Calculated properties

When the reaction cyclo[C(CHCH)CHCHCHCHCH]* → cyclo[C(CHC)CHCHCHCHCH]* + H* on Ru(0001) is calculated with rev-vdW-DF2, the C–H distance in the transition state, breaking bond is 1.58 Å, the abs(ν_imag) at the TS, rigid slab is 804 cm⁻¹, the Q_ads^TS (Bader, net) is -0.84 e and the E_ZPE(TS) − E_ZPE(IS) is -0.11 eV.